DFT results

| compound | space group | system | functional | remark | result |
|---|---|---|---|---|---|
| wurtzite aluminum nitride | P63mc | Y–N complex (Y_Al–N_i), charge +1, spin 1, about C1 symmetry, nucleus: N with 4 Al at 1.84 to 1.91 Å, 2.89 Å from the atom with the most spin | DD-PBE0 on HSE06 geometries | - | isotropic ¹⁴N hyperfine coupling a 2.60 MHz; axial ¹⁴N hyperfine coupling b (A∥ = a + 2b) 0.86 MHz; quadrupole coupling eQVzz/h of ¹⁴N 0.39 MHz; net spin on the atom (in its Voronoi cell) 0.028 electrons |
| wurtzite gallium nitride | - | B–F complex (B_Ga–F_i), charge 0, spin 1/2, about Cs symmetry, nucleus: N with 3 Ga at 1.90 to 1.92 Å and 1 F at 2.00 Å, with the most spin | r2SCAN on HSE06 geometries | in a test radical the isotropic part was over 25% off the all-electron value | isotropic ¹⁴N hyperfine coupling a 63.1 MHz; axial ¹⁴N hyperfine coupling b (A∥ = a + 2b) 41.1 MHz |
| beta-silicon nitride | - | Pd on the Si site, charge -1, spin 3/2, about Cs symmetry, nucleus: N with 2 Si at 1.66 to 1.67 Å and 1 Pd at 2.01 Å, 2.01 Å from the atom with the most spin, mean of 2 alike | r2SCAN on HSE06 geometries | the ground state is unsure; in a test radical the isotropic part was over 25% off the all-electron value | isotropic ¹⁴N hyperfine coupling a 11.7 MHz; axial ¹⁴N hyperfine coupling b (A∥ = a + 2b) 3.19 MHz |
| h-boron nitride | - | Be–N complex (Be_B–N_B), at the measured lattice, charge 0, spin 1/2, about Cs symmetry, nucleus: N with 1 N at 1.34 Å, 1 B at 1.45 Å and 1 Be at 1.59 Å, 1.34 Å from the atom with the most spin | DD-PBE0 on HSE06 geometries | - | isotropic ¹⁴N hyperfine coupling a 2.87 MHz; axial ¹⁴N hyperfine coupling b (A∥ = a + 2b) 10.0 MHz; quadrupole coupling eQVzz/h of ¹⁴N 5.35 MHz; net spin on the atom (in its Voronoi cell) 0.174 electrons |